β-gallium sesquioxide, O–Zr complex ($\mathrm{O_{i}}$–$\mathrm{Zr_{Ga}}$), charge +1, Ga position with CN 6 and d(Ga–O) = 1.94–2.07 Å, plus O position with CN 3 and d(O–Ga) = 1.84–1.94 Å by DFT-r2SCAN → O Bader charge (one atom, 4.8 Å from the defect center) -1.30 e
gaseous Cu(N2), name: (dinitrogen)copper by binary-encounter-Bethe (BEB) theory on G0W0 levels//ωB97X-D3(BJ) (remark: not checked against measurements) → total ionisation cross section σ$_{ion}$ for 8 eV electrons 0.129 Å², total ionisation cross section σ$_{ion}$ for 10 eV electrons 0.616 Å², total ionisation cross section σ$_{ion}$ for 12 eV electrons 1.28 Å², total ionisation cross section σ$_{ion}$ for 15 eV electrons 2.09 Å², total ionisation cross section σ$_{ion}$ for 20 eV electrons 3.39 Å², total ionisation cross section σ$_{ion}$ for 30 eV electrons 5.34 Å²